Simulation summary

Task: estimate the PET-OMat-S (machine-learned potential) result for CdCu$_{3}$O$_{4}$ (Pm$\bar{3}$m).
Answer: bulk modulus 157 GPa

Task: estimate the DFT-LDA result for Mo$_{2}$S$_{3}$Se (P3m1) ((0001) plane strained biaxially by -3%).
Answer: mean electron effective mass 0.45 m_e

Task: estimate the revTPSS result for ZrWHf$_{2}$N$_{4}$ (P$\bar{3}$m1).
Answer: density of states within about 0.2 eV of the Fermi level 0.445 states/eV per atom

Q: What does GGA-PBEsol give for GeSiO$_{4}$ (P2$_{1}$2$_{1}$2) ((100) plane strained biaxially by +2.4%)?
A: The calculated band gap is 2.66 eV.

Task: estimate the GGA-PBE result for HfTa2C3 (P-3m1) (-1.2% biaxial strain in the (0001) plane).
Answer: strain normal to the (0001) plane 0.824 %

Task: estimate the SevenNet-0 (machine-learned potential) result for Tl2CO3 (C2/m) (+1.5% biaxial strain in the (010) plane) (remark: doubtful: it relaxed to a cell whose proportions differ from the given one's by over 8%).
Answer: energy relative to the unstrained cell 0.697 meV/atom and mean in-plane stress, positive in tension 0.395 GPa

Task: estimate the r²SCAN result for Ni5Zn4Ga (P4/m).
Answer: volume 11.6 Å³/atom

Q: What does rev-vdW-DF2 give for WRe$_{3}$Se$_{2}$Te$_{6}$ (P3m1)?
A: The density is 9.476 g/cm³, the mean distance to the nearest neighbour is 2.655 Å, the lattice constant a is 3.552 Å, the lattice constant c is 26.71 Å and the mean distance from the Re site to its 6 nearest neighbours is 2.645 Å.

Task: estimate the r²SCAN result for PtAl (R$\bar{3}$m).
Answer: bulk modulus 192 GPa

Task: estimate the GGA-PBE result for Ta$_{2}$O$_{5}$ (tantala) (Pbam).
Answer: formation energy -2.80 eV/atom
In the lab, Ta2O5 (β) shows a formation enthalpy of -489 kcal/mol (powder, 298.15 K, combustion bomb calorimetry).

Task: estimate the SevenNet-0 (machine-learned potential) result for Hf6C5 (C2/m).
Answer: volume 13.8 Å³/atom

Q: What does GGA-PBEsol give for SiCO$_{4}$ (P2$_{1}$)?
A: The lattice constant a is 4.478 Å, the lattice constant b is 4.269 Å, the lattice constant c is 6.211 Å, the density is 2.912 g/cm³, the mean distance to the nearest neighbour is 1.457 Å and the β of the conventional cell is 90.23 °.

Task: estimate the rev-vdW-DF2 result for WC2SiO8 (P3).
Answer: volume 18.3 Å³/atom

Q: What does AM05 give for LaMnSi2 (Cmcm) (-3% biaxial strain in the (100) plane, other dimensions held)?
A: The density of states within about 0.2 eV of the Fermi level is 0.491 states/eV per atom, the spin polarisation near the Fermi level is -19.98 % and the largest spin moment on one atom is 1.767 μB.
Experiment gives unstrained LaMnSi2 (TbFeSi2 type, Cmcm) an ordered moment of 2.07 μB (for Mn, neutron diffraction).

Q: What does r²SCAN give for beta-silicon nitride (under an applied pressure of 5 GPa)?
A: The hole mass (harmonic mean over directions) is 0.996 m_e.

Task: estimate the MACE-MPA-0 (machine-learned potential) result for Cu$_{2}$ZnSnO$_{4}$ (P$\bar{3}$m1) ((0001) plane strained biaxially by -0.8%).
Answer: energy relative to the unstrained cell 0.878 meV/atom and mean in-plane stress, positive in tension -1.282 GPa